K3Zn2HF6 (space group I4/mmm, No. 139) / HSE06 / calculated smallest direct gap 6.45 eV
alpha-As / r2SCAN+D4 / ΔEf 0.00 eV/atom; vs experimental value: As (γ, yellow, cubic): formation enthalpy = 3.5 kcal/mol (298 K, relative to gray alpha As)
Fe2P-type Pd2Ge / PBEsol / net magnetic moment μ 0.00 μB per atom
Ag2ZnSnSeS3 (11-2) (space group Cm, No. 8) / r²SCAN / surface formation energy 0.45 J m⁻²
Zr4NbC4 (space group I4/m) / PBEsol / bulk modulus K 204 GPa
Li7O2BrCl2 (space group I4/mmm, No. 139) / r²SCAN / shear modulus 32 GPa / Young's modulus 78 GPa
HfTiIr (space group Imma, No. 74) / r²SCAN / net magnetic moment μ 0.00 μB per atom
Mg2SeS (space group P-4m2, No. 115) / HSE06 / calculated E_gap 3.81 eV
Cd4TeS3 (space group I-42m, No. 121) / r²SCAN / mass per unit volume 5.08 g/cm3 / energy above the convex hull of competing phases 25 meV/atom / E_coh per atom 2.64 eV/atom
ZnV2O6 (space group Pbcn, No. 60) / r²SCAN / ΔEf -2.32 eV/atom
Al5As3S3 (space group Pmm2, No. 25) / HSE06 / net magnetic moment μ 0.00 μB per atom
KBaVO4 (space group Pnma, No. 62) / G0W0 from r2SCAN (with r2SCAN's spin-orbit coupling added) / calculated minimum direct band gap (G0W0+SOC) 6.70 eV / calculated difference between the direct and fundamental band gaps (G0W0+SOC) 0.02 eV
Sr2Al2O5 (space group Ima2), Be on Al's site / r2SCAN, against HSE06's band edges / depth of the donor charge transition level from the CBM 4.39 eV
Cs2NiO2 (space group I4/mmm), start: r²SCAN / G0W0 from r2SCAN / G0W0 quasiparticle band gap (r2SCAN starting point) 4.05 eV / minimum direct quasiparticle gap within a single spin channel (G_0W_0, r²SCAN starting point) 4.05 eV / CBM spin splitting (G0W0, r²SCAN starting point) 0.00 eV / valence band edge spin splitting (G0W0 on r2SCAN) 0.00 eV
K3U2O7 (space group I4/mmm, No. 139) / r²SCAN / mass per unit volume 5.76 g/cm3 / energy above the convex hull of competing phases 32 meV/atom / E_coh per atom 5.75 eV/atom
Nb2Pt3 (space group Immm, No. 71), neutral vacancy on the Nb sublattice / r²SCAN / total magnetic moment change ΔM upon vacancy formation 0.00 Bohr magnetons
CsB3O5 (space group P212121, No. 19) / r²SCAN / mass per unit volume 3.31 g/cm3 / energy above the convex hull of competing phases -19 meV/atom / E_coh per atom 6.31 eV/atom; vs experimental value: density = 3.357 g/cm³ (single crystal, calculated from X-ray cell)
CaZn2P2 (space group P-3m1) / r²SCAN / ΔEf -0.85 eV/atom
Nb3SnH (110) (space group Ama2, No. 40) / r²SCAN / surface formation energy 1.89 J m⁻²
MgCdO2 (space group P3m1, No. 156) / r²SCAN / ε_STH − ε_VBM 0.60 eV / self-trapping energy for holes 0.14 eV
MgIrF6 (space group R-3, No. 148) / r²SCAN / cell volume per atom 12.5 A^3/atom
Ga2BiSe (space group I41/amd, No. 141) / r2SCAN+rVV10 / cell volume per atom 23.1 A^3/atom
BaSrCaMoO6 (space group F-43m) / r²SCAN / mass per unit volume 5.27 g/cm3 / energy above the convex hull of competing phases 37 meV/atom / E_coh per atom 5.76 eV/atom
KLaS2 (space group R-3m, No. 166), gap: HSE06, wavelength: 589, thickness: 500 / r2SCAN with independent particles and HSE06's gap, at 589 nm / refractive index at 589 nm (for photon energies below the direct gap) 2.21 / double refraction at 589 nm (if that is longer than the direct-gap wavelength) 0.142